| Compound | Symmetry | Theory | Mean Bader basin volume V$_{Bader}$ of Cu [Å^3] | Mean Bader basin volume V$_{Bader}$ of Zn [Å^3] | Mean Bader basin volume V$_{Bader}$ of Ga [Å^3] |
|---|---|---|---|---|---|
| Cu$_{6}$Zn$_{8}$Ga | R$\bar{3}$ | DFT-r2SCAN | 13.5 | 14.6 | 14.9 |